First-principles data

When the reaction O-H* + PCl3 → O-PCl2* + HCl on OH-terminated amorphous Al2O3 (7.2 OH nm⁻²) (1.11 nm² periodic slab, gas held at 10 Pa) is calculated with transition-state theory on ωB97M-V//r²SCAN+rVV10 (remark: r2SCAN+rVV10 missed its lab check on sticking probabilities; a lower path may exist; includes a surface proton's move; one patch of a glass that a learned potential made; other bonds change too; the slab has a lower form), the log10 of the net rate per site in s⁻¹, ignoring competing reactions (150 °C) is -3.6, the log10 of the net rate per site in s⁻¹, ignoring competing reactions (250 °C) is -3.1, the log10 of the net rate per site in s⁻¹, ignoring competing reactions (350 °C) is -2.7 and the log10 of the net rate per site in s⁻¹, ignoring competing reactions (450 °C) is -2.4. We ran r²SCAN on interstitial C in InAl7N8 (space group Cm) (an ordered alloy) and found that its distance from the C atom to its nearest neighbour, N (charge +4) is 1.38 Å, its distance from the C atom to its nearest neighbour, N (charge +2) is 1.18 Å, its distance from the C atom to its nearest neighbour, N (charge +1) is 1.25 Å, its distance from the C atom to its nearest neighbour, N (charge 0) is 1.32 Å, its distance from the C atom to its nearest neighbour, N (charge -1) is 1.39 Å and its distance from the C atom to its nearest neighbour, N (charge -2) is 1.55 Å.